BiHfSbO$_{6}$ [#163]
functional: r2SCAN shifted to the HSE06 gap + SOC
RI (long-wavelength limit): 2.16
electronic contribution to the dielectric constant: 4.65
index of refraction at 589 nm: 2.23
Δn (long-wavelength limit): 0.044
optical anisotropy Δn (589 nm): 0.037
Abbe number (ν$_{d}$): 19

La21Cr8Sn7C12 [R3m]
functional: r2SCAN
avg. Bader vol. (La): 25.0 Å^3
avg. Bader vol. (Cr): 13.6 Å^3
avg. Bader vol. (Sn): 47.1 Å^3
avg. Bader vol. (C): 16.2 Å^3

HoV$_{6}$Sn$_{6}$ [#191]
functional: r2SCAN
interband imaginary permittivity ε″ at 3 eV: 13
interband imaginary permittivity ε″ at 5 eV: 15

NiSnTaO$_{6}$ [#102]
functional: r2SCAN+U
μ_Ni: 1.14 μB